Computed values

compound & space group & case & theory & atomic volume [A^3/atom] \\
\hline
rhombohedral ZrV$_{2}$C$_{2}$ & R-3m & - & DFT-PBEsol & 11.6 \\
trigonal GaAl$_{3}$AsSb$_{3}$ & P3m1 & uniaxial strain ε = +2.4% along [0001] & revM06 & 27.6 \\